Calculated properties

Calculations on a (110)-oriented surface of protactinium oxide (PaO2) [#225] (7.6 Å thick) with r²SCAN yield a mean distance to the nearest neighbour of 2.230 Å, a distance between the film's outermost nuclei of 5.702 Å and a shortest distance between two atoms of 2.191 Å.
Calculations on Sn3SiSe5O3 [C2] with LDA (remark: doubtful: it includes the strain energy of another functional's geometry) yield an energy of mixing from Sn3SiO8 and Sn3SiSe8 in the C222 structure of 311.8 meV/atom.
Calculations on a (100)-oriented surface of Co-Zn compound Co4Zn [#87] (8.3 Å thick) with HSE06 (remark: doubtful: the cells may be in different spin or electronic states, so their differences needn't come from the stated change) yield a density of states within about 0.2 eV of the Fermi level of 0.167 states/eV per atom, a spin polarisation near the Fermi level of 43.77 % and a largest spin moment on one atom of 2.362 μB.
Calculations on Be replacing Fe (Be_Fe) (next to 4 Fe and 4 Ge) in D03 Fe3Ge (1/24 substitution) with r²SCAN yield a lattice constant a of 5.748 Å, a mean distance from the doped site to its 8 nearest neighbours of 2.494 Å and a change in volume per atom of -0.206 %.